Ca<sub>4</sub>ZrN<sub>4</sub>(011) surface (No. 2)
functional: DFT (r2SCAN)
E<sub>surf</sub>: 1.16 J/m²

rhombohedral aluminium carbide
functional: r²SCANh
computed energy gap: 2.26 eV
experimental value: band gap = 3.0 eV (approximate value)

CsLuCdTe3 (Cmcm)
functional: G₀W₀@r²SCAN, before the exciton
computed fundamental gap from G0W0 without electron–hole interaction: 2.81 eV

MnGaAl<sub>2</sub> (No. 139)
functional: DFT (r2SCAN)
density ρ: 5.07 g/cm3
decomposition energy (negative if stable): 23 meV per atom
atomization energy per atom: 3.49 eV/atom
DOS at E<sub>F</sub>: 0.33 per eV per atom

LiBa<sub>2</sub>Fe<sub>2</sub>N<sub>3</sub> (No. 15)
functional: PBEsol+DMFT at 600 K
DMFT magnetic-ion character of the band-edge states (lesser of the two edge values, 0 if there is no gap or a broad band defines it): 0.00 %

calcium manganese germanium garnet (No. 88)
functional: r²SCAN+U
ΔH<sub>f</sub>: -2.50 eV/atom

LaNiO<sub>2</sub>(O<sub>2</sub>) (No. 14)
functional: DFT (r2SCAN)
bulk modulus B<sub>0</sub>: 108 GPa

Y<sub>2</sub>P<sub>4</sub>O<sub>13</sub> (No. 15)
functional: G0W0 with the Bethe-Salpeter equation (from r²SCAN)
computed G0W0+BSE optical gap: 7.73 eV
G0W0-BSE energy of the first direct exciton: 7.76 eV
computed exciton binding energy E<sub>b</sub> accounted for in the optical band gap: 1.18 eV

CaNiGe<sub>2</sub> (No. 63)
functional: DFT (r2SCAN)
modulus of rigidity (G): 42 GPa
tensile modulus: 109 GPa

Sc<sub>2</sub>Pt<sub>6</sub>B (No. 166)
functional: DFT (r2SCAN)
computed energy gap: 0.00 eV

Zn<sub>5</sub>TeS<sub>4</sub> (No. 119)
functional: DFT (r2SCAN)
bulk modulus B<sub>0</sub>: 71 GPa

FeTi2O5 (Cmcm)
functional: r²SCAN+U
modulus of rigidity (G): 66 GPa
tensile modulus: 177 GPa

Ti<sub>4</sub>Co<sub>4</sub>Ge<sub>7</sub>(211) surface (No. 139), no spin
functional: DFT (r2SCAN)
E<sub>surf</sub>: 1.76 J/m²

CsNaZn<sub>3</sub>O<sub>4</sub>(001) surface (No. 8)
functional: DFT (r2SCAN)
remark: may be polar
E<sub>surf</sub>: 0.98 J/m²

Cd<sub>3</sub>BeS<sub>4</sub> (No. 121)
functional: DFT (r2SCAN)
bulk modulus B<sub>0</sub>: 68 GPa

α-calcium fluoride
functional: diffusion Monte Carlo on cohesion (with LDA's fixed nodes)
DMC cohesive energy: 5.45 eV/atom
experimental value: cohesive energy = 5.36 eV per atom (heats of formation)

manganese(II) orthophosphate (No. 14)
functional: r²SCAN+U
ΔH<sub>f</sub>: -2.43 eV/atom
experimental value: Mn3(PO4)2 (amorphous): formation enthalpy = -737.5 kcal/mol (amorphous or colloidal precipitate)

olivine-type Mg<sub>2</sub>SnS<sub>4</sub>
functional: DFT (r2SCAN)
bulk modulus B<sub>0</sub>: 55 GPa

Co3Se4 (C2/m)
functional: PBEsol+DMFT at 600 K with a fixed double counting, paramagnetic
charge gap of the paramagnetic DMFT solution: 0.0 eV
DMFT mass enhancement 1/Z: 1.89
γ<sub>DMFT</sub> per f.u.: 23.4 mJ/(mol K²)
highest DMFT-calculated instantaneous local moment along the quantization axis: 1.59 Bohr magnetons
maximum persistent local magnetic moment along one axis in the paramagnetic state (DMFT): 0.85 Bohr magnetons

MnAs<sub>2</sub>O<sub>6</sub> (No. 162)
functional: r²SCAN+U
ΔH<sub>f</sub>: -1.64 eV/atom

phenacite-type germanium(IV) nitride
functional: AFQMC on cohesion (against r²SCAN)
AFQMC correction to the cohesive energy: 0.11 eV/atom

sarcopside ferrous orthophosphate (No. 14)
functional: r²SCAN+U
modulus of rigidity (G): 43 GPa
tensile modulus: 113 GPa

NbCrGe (P-62m), (10-11) surface
functional: DFT (r2SCAN)
E<sub>surf</sub>: 2.09 J/m²

PbB<sub>2</sub>Se<sub>4</sub> (No. 97)
functional: HSE06+D3
mean atomic volume: 21.0 Å³/atom

Ca<sub>3</sub>Mo<sub>2</sub>O<sub>7</sub> (No. 36)
functional: DFT (r2SCAN)
density ρ: 4.67 g/cm3
decomposition energy (negative if stable): 44 meV per atom
atomization energy per atom: 5.82 eV/atom

Sc<sub>2</sub>InN (No. 194)
functional: DFT (r2SCAN)
density ρ: 5.30 g/cm3
decomposition energy (negative if stable): 40 meV per atom
atomization energy per atom: 5.14 eV/atom
DOS at E<sub>F</sub>: 0.54 per eV per atom

TcCuAl2 (P4/mmm), (101) surface
functional: DFT (r2SCAN)
electron work function: 4.44 eV

copper(II) oxide (No. 131)
functional: DFT (r2SCAN)
bulk modulus B<sub>0</sub>: 167 GPa

triiron phosphide (No. 82), u: 6.6, double counting: fixed, bands: r2scan, kelvin: 300
functional: r²SCAN+DMFT at 300 K with U = 6.6 eV and a fixed double counting
DMFT magnetic-ion character of the band-edge states (lesser of the two edge values, 0 if there is no gap or a broad band defines it): 0.00 %

niobium subcarbide (No. 62)
functional: DFT (r2SCAN)
ΔH<sub>f</sub>: -0.59 eV/atom
experimental value: Nb2C (phase not stated): formation enthalpy = -186.3 kJ/mol, or -0.6436 eV/atom (298 K)

CdAu<sub>2</sub>SiSeS<sub>3</sub> (No. 8)
functional: hybrid DFT (HSE06)
net magnetic moment μ: 0.00 μB/atom

La<sub>2</sub>Ni<sub>3</sub>P<sub>4</sub> (No. 115)
functional: DFT (r2SCAN)
net magnetic moment μ: 0.00 μB/atom